Calculated properties

According to DD-RSH-CAM, interstitial Cr in cubic ordered InAs0.25P0.75 (P-43m) (alloy with ordered site occupancies) (remark: a lower state may be missing; a charge may not be stable; unreliable, as a larger cell changes the relaxation energy greatly; this method missed its lab check on levels) has a d_FC (electron capture, initial charge state +2) of 0.18 eV and an average phonon energy for electron capture in charge state +2 of 30 meV.
According to r²SCAN+rVV10, one ruthenium atom on an unsupported, defect-free monolayer of 1T-PtS2 (relaxed adsorbed position, 48 atoms per periodic cell of the sheet) has a highest occupied eigenvalue aligned to the electrostatic vacuum potential on the atom's side of -5.41 eV and a LUMO level, with the atom-side vacuum level as zero of -4.78 eV.
According to PBE0-D3(BJ)//ωB97X-D3(BJ), gaseous Mo(EtCp)⁻ (septet, anion of: (ethylcyclopentadienyl)molybdenum) has an electronic energy of the triplet relative to the septet of 0.67 eV.
At the transition-state theory on HSE06-D3(BJ)//r²SCAN+rVV10 level, the reaction GeH4(g) + Cl* → GeH3* + HCl(g) (exchange with a surface group; the two bonds swap partners) at a surface Si atom on Cl/Si(001)-(2×1) (2.36 nm² slab cell) (remark: not checked against measurements) shows a log10 of the number of barrier crossings per second per free site from the gas at 1 Torr, 400 °C of -9.4, a log10 of the number of barrier crossings per second per free site from the gas at 1 Torr, 600 °C of -6.4, a log10 of the number of barrier crossings per second per free site from the gas at 1 Torr, 800 °C of -4.6 and a log10 of the number of barrier crossings per second per free site from the gas at 1 Torr, 1000 °C of -3.3.
At the PBEsol on rescaled r²SCAN geometries level, a freestanding 3.11 nm thick membrane with (111) surface orientation, made of cubic Ir (Fm-3m) (14 ML thick) shows a density of states at the Fermi level of 0.985 states/(eV atom).
According to RPBE, B2 RuAl (Pm-3m) (remark: not checked against measurements) has a Sharvin conductance per unit area through the (001) plane of 1.24 ×10¹⁵ S/m², a Sharvin conductance per unit area through the (110) plane of 1.33 ×10¹⁵ S/m², a Sharvin conductance per unit area through the (111) plane of 1.35 ×10¹⁵ S/m² and a mean ballistic G/A, averaged over all planes of 1.31 ×10¹⁵ S/m².
At the r²SCAN+SOC + Boltzmann transport with a constant mean free path level, PdP3 (Im-3) (r2SCAN structure) (remark: the same calculation in r2SCAN missed its lab check) shows a n_H(295 K) from the magnitude of the mean Hall coefficient of 1.45 ×10²² cm⁻³ and a Hall mobility at 295 K normalized to a 1 nm mean free path of 1.71 cm²/Vs.
At the DFT (r2SCAN) level, an O atom (bonded to 3 In; 3.20 Å from the defect) at an O vacancy (charge +2; the missing O was bonded to 2 In and 1 Zn; nearest metals In at 2.1 Å, Zn at 2.2 Å, In at 2.6 Å, In at 3.3 Å and In at 3.4 Å) in In-Ga-Zn oxide (amorphous, 10:1:1 metal atomic ratio) (remark: such values missed their lab check; a learned potential made the glass) shows a C_Q (e²qQ/h) of ¹⁷O of 5.11 MHz and an electric field gradient asymmetry parameter of 0.10.